Computed values

crystal & system & theory & remark & result \\
\hline
TiO$_{2}$(101) (anatase, clean surface) & O atom (bonded to C, and to Ti of the surface) of intact adsorbed acetic acid, adsorbed at an areal density of 0.86/nm² & r2SCAN ΔSCF on r2SCAN+rVV10 geometries & - & O 1s binding energy (referenced to the vacuum level of the adsorbate-free surface, calibrated to one measured line) 537.93 eV; O 1s binding energy shift relative to the substrate peak 2.34 eV; ΔBE_initial(O 1s) vs. substrate peak 0.58 eV; relaxation contribution to the O 1s chemical shift with respect to the substrate peak 1.76 eV \\
hydroxylated m-ZrO$_{2}$($\bar{1}$11) at a bridging OH coverage of 4.5 nm⁻² & surface O atom (bonded to Zr, and to Zr of the adsorbate; accepting an H bond from O; 0.3 Å above the adsorbate-free surface's top heavy atom) beside the adsorbed product of the step O-Zr(C5H5)(NMe2)2* → O-Zr(C5H5)(NMeCH2)* + HNMe2 (earlier: ZrCp(NMe2)3 binds at O-H and loses NMe2 as HNMe2), adsorbed at an areal density of 0.75/nm² & r2SCAN ΔSCF on r2SCAN+rVV10 geometries & its lab check passed, but had no case like this; the product may have lower forms & O 1s binding energy (referenced to the vacuum level of the adsorbate-free surface, calibrated to one measured line) 533.97 eV; O 1s binding energy shift relative to the substrate peak -0.69 eV; ΔBE_initial(O 1s) vs. substrate peak -0.62 eV; relaxation contribution to the O 1s chemical shift with respect to the substrate peak -0.07 eV \\
TiN(111), with a full layer of NH in the places of the next N & O atom (bonded to H, and to Ti of the surface) of intact adsorbed OH, coverage 1.08 per nm² & PBEsol ΔSCF on r2SCAN+rVV10 geometries & its lab check passed, but had no case like this; an idealized termination; a bond of the surface opens & BE(O 1s) relative to the Fermi edge with single-line experimental calibration 532.34 eV \\
chlorine-passivated Si$_{0.5}$Ge$_{0.5}$(100)-2×1 surface (one Cl on each dimer atom) & O atom (in O3Ru; bonded to Ru, and to 2 Si of the surface) of reacted RuO4 (split into O2Ru (on Ge and Si), O (on Ge and Si) and O (on Si)), adsorbed at an areal density of 0.82/nm² & PBEsol ΔSCF on r2SCAN+rVV10 geometries & its lab check passed, but had no case like this; one random arrangement of the alloy; other products may be lower & O 1s binding energy (referenced to the vacuum level of the adsorbate-free surface, calibrated to one measured line) 537.91 eV \\
pristine (0001) facet of β-phase Si$_{3}$N$_{4}$ & O atom (bonded to H and O; donating an H bond to N) of intact adsorbed H2O2, adsorbed at an areal density of 0.67/nm² & r2SCAN ΔSCF on r2SCAN+rVV10 geometries & its lab check passed, but had no case like this; the surface is metastable, as it has a lower form; at best metastable, as a reacted form is lower; less sure, as electrons probably drifted into a level that the hole pulls down & O 1s binding energy (referenced to the vacuum level of the adsorbate-free surface, calibrated to one measured line) 538.17 eV \\
hydroxylated m-HfO$_{2}$(001) at a bridging OH coverage of 7.6 nm⁻² & surface O atom (bonded to 2 Hf, and to Al of the adsorbate; 0.2 Å below the adsorbate-free surface's top heavy atom) beside the adsorbed product of the step O-H* + AlMe2Cl → O-AlMeCl* + CH4, adsorbed at an areal density of 0.95/nm² & r2SCAN ΔSCF on r2SCAN+rVV10 geometries & its lab check passed, but had no case like this; the product may have lower forms & O 1s binding energy (referenced to the vacuum level of the adsorbate-free surface, calibrated to one measured line) 535.70 eV; O 1s binding energy shift relative to the substrate peak 0.40 eV; ΔBE_initial(O 1s) vs. substrate peak -0.01 eV; relaxation contribution to the O 1s chemical shift with respect to the substrate peak 0.41 eV \\
bare, unpassivated (110) InP & O atom (bonded to H and C) of intact adsorbed HCOOH, adsorbed at an areal density of 0.68/nm² & HSE06 ΔSCF on r2SCAN+rVV10 geometries & its lab check passed, but had no case like this; less sure, as electrons probably drifted into a level that the hole pulls down & O 1s binding energy (referenced to the vacuum level of the adsorbate-free surface, calibrated to one measured line) 538.86 eV \\
OH-terminated α-cristobalite SiO$_{2}$(101) bearing 4.9 single Si–OH groups per square nanometer & surface O atom (bonded to Si, and to Cu of the adsorbate; 0.2 Å below the adsorbate-free surface's top heavy atom) beside the adsorbed product of the step O-H* + Cu(hfac)2 → O-Cu(hfac)* + Hhfac, adsorbed at an areal density of 0.61/nm² & PBEsol ΔSCF on r2SCAN+rVV10 geometries & its lab check passed, but had no case like this; the product may have lower forms & O 1s binding energy (referenced to the vacuum level of the adsorbate-free surface, calibrated to one measured line) 536.38 eV; O 1s binding energy shift relative to the substrate peak -1.56 eV \\
hydroxylated hexagonal La$_{2}$O$_{3}$(0001) with a surface OH concentration of 10.0 × 10¹⁴ cm⁻² & surface O atom (bonded to 2 La, and to Hf of the adsorbate; 0.2 Å below the adsorbate-free surface's top heavy atom) beside the adsorbed product of the step O-H* + Hf(NEtMe)4 → O-Hf(NEtMe)3* + HNEtMe, adsorbed at an areal density of 0.83/nm² & r2SCAN ΔSCF on r2SCAN+rVV10 geometries & its lab check passed, but had no case like this; one of several forms of this termination; the surface is metastable, as it has a lower form; the product may have lower forms; a little less sure, as it converged slowly & O 1s binding energy (referenced to the vacuum level of the adsorbate-free surface, calibrated to one measured line) 532.72 eV \\
hydroxylated α-Al$_{2}$O$_{3}$(0001) (15.3 bridging OH/nm²) & surface O atom (bonded to 2 Al, and to V of the adsorbate; accepting an H bond from O; 0.1 Å above the adsorbate-free surface's top heavy atom) beside the adsorbed product of the step O-H* + VO(OiPr)3 → O-VO(OiPr)2* + iPrOH, adsorbed at an areal density of 0.73/nm² & r2SCAN ΔSCF on r2SCAN+rVV10 geometries & its lab check passed, but had no case like this; the product may have lower forms & O 1s binding energy (referenced to the vacuum level of the adsorbate-free surface, calibrated to one measured line) 534.81 eV; O 1s binding energy shift relative to the substrate peak 0.57 eV; ΔBE_initial(O 1s) vs. substrate peak 1.25 eV; relaxation contribution to the O 1s chemical shift with respect to the substrate peak -0.68 eV \\
orthorhombic Hf0.5Zr0.5O2 between TiN(111) electrodes with 5.6 more O per nm² & O atom (bonded to 3 Ti at 2.18 to 2.19 Å and 2 Zr at 2.27 to 2.36 Å; 2.9 Å from the defect's centre; 1.3 Å outside the electrode's outer plane that the polarization points away from) at H on O's site (1.2 Å outside the electrode's outer plane that the polarization points away from) in a stack & LAK ΔSCF on r2SCAN geometries & atoms' shifts narrowly missed their lab check; one small model of the interface; the oxide has a head-to-head domain wall; the oxide's binding energies are probably too high & O 1s CEBE (zero at E$_{F}$, scale calibrated to one measured line) 531.40 eV \\
adsorbate-free Co (0001) facet & O atom (in C11H10Co2O5; bonded to C, and to Co of the surface; one of 3 alike) of the adsorbed product of the step CCTBA → CO* + C11H10Co2O5* (CCTBA dissociates at its Co-C bond), adsorbed at an areal density of 1.19/nm² & PBEsol ΔSCF on r2SCAN+rVV10 geometries & its lab check passed, but had no case like this; the product may have lower forms & BE(O 1s) relative to the Fermi edge with single-line experimental calibration 531.15 eV \\
(110) surface of tungsten with a 2×1 superstructure of oxygen in threefold hollows at half-monolayer coverage & surface O atom (bonded to 3 W, and to Ti of the adsorbate; 0.3 Å above the adsorbate-free surface's top heavy atom; one of 2 alike) beside the adsorbed product of the step TiCl4 → TiCl3* + Cl*, adsorbed at an areal density of 0.88/nm² & RPBE ΔSCF on r2SCAN+rVV10 geometries & its lab check passed, but had no case like this; the product may have lower forms & BE(O 1s) relative to the Fermi edge with single-line experimental calibration 531.16 eV \\
bare, unpassivated (110) GaAs & O atom (bonded to C, and to Ga of the surface) of intact adsorbed HCOOH, adsorbed at an areal density of 0.74/nm² & HSE06 ΔSCF on r2SCAN+rVV10 geometries & its lab check passed, but had no case like this; less sure, as electrons probably drifted into a level that the hole pulls down & O 1s binding energy (referenced to the vacuum level of the adsorbate-free surface, calibrated to one measured line) 537.96 eV \\
OH-terminated amorphous InGaZnO$_{4}$ (6.9 OH nm⁻²) & surface O atom (bonded to Ga, and to Ta of the adsorbate; 0.6 Å above the adsorbate-free surface's top heavy atom) beside the adsorbed product of the step O-H* + O-Ta(NtBu)(NEt2)2* → (O)2Ta(NtBu)(NEt2)* + HNEt2 (earlier: Ta(NtBu)(NEt2)3 binds at O-H and loses NEt2 as HNEt2), adsorbed at an areal density of 0.86/nm² & r2SCAN ΔSCF on r2SCAN+rVV10 geometries & its lab check passed, but had no case like this; one small patch, and a learned potential made the glass; the surface is metastable, as it has a lower form; the product may have lower forms & O 1s binding energy (referenced to the vacuum level of the adsorbate-free surface, calibrated to one measured line) 534.66 eV; O 1s binding energy shift relative to the substrate peak 0.11 eV; ΔBE_initial(O 1s) vs. substrate peak -0.24 eV; relaxation contribution to the O 1s chemical shift with respect to the substrate peak 0.35 eV \\
bare GaN(10-10) & O atom (bonded to O, and to Ga of the surface) of intact adsorbed O2, coverage 1.01 per nm² & HSE06 ΔSCF on r2SCAN+rVV10 geometries & its lab check passed, but had no case like this; less sure, as electrons probably drifted into a level that the hole pulls down & O 1s binding energy (referenced to the vacuum level of the adsorbate-free surface, calibrated to one measured line) 535.96 eV \\
dimerized Si(100) (2×1) fully covered by OH/H pairs, one per dimer, with the OH groups in line along one side of the row & surface O atom (bonded to H and Si, and to Ga of the adsorbate; donating an H bond to O; 0.1 Å below the adsorbate-free surface's top heavy atom) beside intact adsorbed GaCl3, adsorbed at an areal density of 0.85/nm² & HSE06 ΔSCF on r2SCAN+rVV10 geometries & its lab check passed, but had no case like this; the surface is metastable, as it has a lower form & O 1s binding energy (referenced to the vacuum level of the adsorbate-free surface, calibrated to one measured line) 537.57 eV \\
bare β-Ga2O3(010) & surface O atom (bonded to Ga, and to Mo of the adsorbate; 1.0 Å above the adsorbate-free surface's top heavy atom) beside reacted MoF6 (split into F4Mo (on Ga and O) and 2 × F (on Ga)), coverage 0.73 per nm² & PBEsol ΔSCF on r2SCAN+rVV10 geometries & its lab check passed, but had no case like this; the surface is metastable, as it has a lower form; other products may be lower; less sure, as electrons probably drifted into a level that the hole pulls down & O 1s binding energy (referenced to the vacuum level of the adsorbate-free surface, calibrated to one measured line) 538.21 eV; O 1s binding energy shift relative to the substrate peak 1.78 eV \\
adsorbate-free Pt (111) facet & O atom (bonded to H and C) of intact adsorbed acetic acid, adsorbed at an areal density of 0.94/nm² & r2SCAN ΔSCF on r2SCAN+rVV10 geometries & - & BE(O 1s) relative to the Fermi edge with single-line experimental calibration 533.01 eV \\
adsorbate-free Pd (111) facet & O atom (in CO; bonded to C) of reacted Mo(CO)6 (split into C5MoO5 (on Pd) and CO (on Pd)), adsorbed at an areal density of 0.95/nm² & r2SCAN ΔSCF on r2SCAN+rVV10 geometries & its lab check passed, but had no case like this; other products may be lower & BE(O 1s) relative to the Fermi edge with single-line experimental calibration 530.75 eV \\
(111) surface of iridium with 25% of its fcc hollows occupied by oxygen in a 2×2 superstructure & O atom (in C4CrO4; bonded to C; one of 3 alike) of reacted Cr(CO)6 (split into C4CrO4 (on Ir), CO2 (with O from the slab, with no bond to the surface) and CO (on Ir)), adsorbed at an areal density of 0.98/nm² & r2SCAN ΔSCF on r2SCAN+rVV10 geometries & its lab check passed, but had no case like this; other products may be lower & BE(O 1s) relative to the Fermi edge with single-line experimental calibration 532.05 eV \\
bare, unpassivated (100) MgO & surface O atom (bonded to 4 Mg, and to W of the adsorbate; 0.5 Å above the adsorbate-free surface's top heavy atom) beside intact adsorbed W(NtBu)2(NMe2)2, adsorbed at an areal density of 0.57/nm² & PBEsol ΔSCF on r2SCAN+rVV10 geometries & its lab check passed, but had no case like this & O 1s binding energy (referenced to the vacuum level of the adsorbate-free surface, calibrated to one measured line) 534.42 eV; O 1s binding energy shift relative to the substrate peak 0.38 eV \\
hydroxylated rutile SnO$_{2}$(110) with surface densities of 4.7 terminal and 4.7 bridging OH per nm² & surface O atom (bonded to Sn, and to Si of the adsorbate; accepting an H bond from O; level with the adsorbate-free surface's top heavy atom) beside the adsorbed product of the step O-H* + Si2Cl6 → O-Si(SiCl3)Cl2* + HCl (SiCl3 = trichlorosilyl), adsorbed at an areal density of 0.78/nm² & HSE06 ΔSCF on r2SCAN+rVV10 geometries & its lab check passed, but had no case like this; the product may have lower forms & O 1s binding energy (referenced to the vacuum level of the adsorbate-free surface, calibrated to one measured line) 536.28 eV; O 1s binding energy shift relative to the substrate peak 0.25 eV \\
hydroxylated cubic bixbyite Y$_{2}$O$_{3}$(111) (3.1 bridging OH/nm²) & surface O atom (bonded to H and 3 Y; 0.6 Å below the adsorbate-free surface's top heavy atom) beside reacted hexafluoroacetylacetone (enol) (split into C5HF6O2 (on Y) and H (on O)), adsorbed at an areal density of 0.52/nm² & HSE06 ΔSCF on r2SCAN+rVV10 geometries & its lab check passed, but had no case like this; other products may be lower & O 1s binding energy (referenced to the vacuum level of the adsorbate-free surface, calibrated to one measured line) 535.59 eV; O 1s binding energy shift relative to the substrate peak 2.78 eV \\
Ru(0001), with a quarter layer of O in hcp hollows (2×2) & surface O atom (bonded to 3 Ru, and to Hf of the adsorbate; 0.1 Å above the adsorbate-free surface's top heavy atom) beside intact adsorbed Hf(OtBu)4, coverage 0.57 per nm² & PBEsol ΔSCF on r2SCAN+rVV10 geometries & its lab check passed, but had no case like this; a bond of the surface opens & BE(O 1s) relative to the Fermi edge with single-line experimental calibration 530.86 eV \\
OH-terminated amorphous Ta$_{2}$O$_{5}$ (4.7 OH nm⁻²) & surface O atom (bonded to H and Ta, and to Ta of the adsorbate; level with the adsorbate-free surface's top heavy atom) beside the adsorbed product of the step O-H* + Ta(NMe2)5 → O-Ta(NMe2)4* + HNMe2, adsorbed at an areal density of 0.79/nm² & HSE06 ΔSCF on r2SCAN+rVV10 geometries & its lab check passed, but had no case like this; one small patch, and a learned potential made the glass; the surface is metastable, as it has a lower form; the product may have lower forms & O 1s binding energy (referenced to the vacuum level of the adsorbate-free surface, calibrated to one measured line) 536.69 eV; O 1s binding energy shift relative to the substrate peak 1.38 eV \\
dimerized Ge(100) (2×1) fully covered by OH/H pairs, one per dimer, with the OH groups in line along one side of the row & surface O atom (bonded to H and Ge, and to Zn of the adsorbate; donating an H bond to O; level with the adsorbate-free surface's top heavy atom) beside reacted ZnEt2 (split into C2H6OZn (with OH from the slab, on O) and C2H5 (on Ge)), adsorbed at an areal density of 0.78/nm² & PBEsol ΔSCF on r2SCAN+rVV10 geometries & its lab check passed, but had no case like this; other products may be lower & O 1s binding energy (referenced to the vacuum level of the adsorbate-free surface, calibrated to one measured line) 536.44 eV \\
adsorbate-free Cu (100) facet & O atom (bonded to Mo, and to Cu of the surface) of intact adsorbed MoO2Cl2, adsorbed at an areal density of 0.99/nm² & r2SCAN ΔSCF on r2SCAN+rVV10 geometries & its lab check passed, but had no case like this; at best metastable, as a reacted form is lower & BE(O 1s) relative to the Fermi edge with single-line experimental calibration 530.36 eV \\
uncovered, distorted (100) face of TaN in its cubic phase & O atom (bonded to C and Si) of intact adsorbed Si(OEt)4, adsorbed at an areal density of 0.65/nm² & r2SCAN ΔSCF on r2SCAN+rVV10 geometries & its lab check passed, but had no case like this; the thin slab distorts; the surface is metastable, as it has a lower form; the slab is probably too thin, so it may be 0.4 eV off; the hole is probably overscreened in this small cell & BE(O 1s) relative to the Fermi edge with single-line experimental calibration 533.51 eV \\
amorphous SiO2 between Ru(0001) electrodes with 1.1 more O per nm² & O atom (bonded to 1 Si at 1.62 Å and 1 Ru at 1.98 Å with an angle of 117°; 3.2 Å from the defect's centre; 1.9 Å into the amorphous SiO2 from the electrode's outer plane) at Si on Ru's site (in the electrode's outer plane) in a stack & PBEsol ΔSCF on r2SCAN geometries & atoms' shifts narrowly missed their lab check; one small model of the interface; the oxide's binding energies are probably too high & O 1s CEBE (zero at E$_{F}$, scale calibrated to one measured line) 529.66 eV \\
hydroxylated (0001) surface of wurtzite ZnO with 5.6 bridging OH groups per nm² & surface O atom (bonded to H and 2 Zn; accepting an H bond from N; 0.4 Å above the adsorbate-free surface's top heavy atom) beside intact adsorbed HNMe2, adsorbed at an areal density of 0.92/nm² & HSE06 ΔSCF on r2SCAN+rVV10 geometries & the slab has an unscreened polarization field; the slab's own field lowers the top's lines by roughly 0.2 eV against the substrate's; a bond of the surface opens & O 1s binding energy (referenced to the vacuum level of the adsorbate-free surface, calibrated to one measured line) 534.53 eV; O 1s binding energy shift relative to the substrate peak 1.42 eV \\
Ti$_{3}$AlC(001)/m-HfO$_{2}$(001)/Ti$_{3}$AlC(001) stack & O atom (bonded to 3 Hf at 2.00 to 2.14 Å; 2.7 Å from the defect's centre; 4.3 Å into the monoclinic HfO2(001) from the electrode's outer plane) at Mg on Hf's site (2.9 Å into the monoclinic HfO2(001) from the electrode's outer plane) in a stack & r2SCAN ΔSCF & atoms' shifts narrowly missed their lab check; one small model of the interface; the stack's own moments are left out; the oxide's binding energies are probably too high & O 1s CEBE (zero at E$_{F}$, scale calibrated to one measured line) 531.35 eV \\